DFT results

Task: estimate the PBEsol result for Mn4Al3Zn (I4/mmm).
Answer: mixing enthalpy with respect to P4/mmm MnAl and P4/mmm MnZn 1.522 meV/atom, ν_H 0.252, longitudinal sound velocity v_l (polycrystalline) 6.507 km/s, v_t (polycrystal) 3.749 km/s and elastic Debye temperature θ_D 530.6 K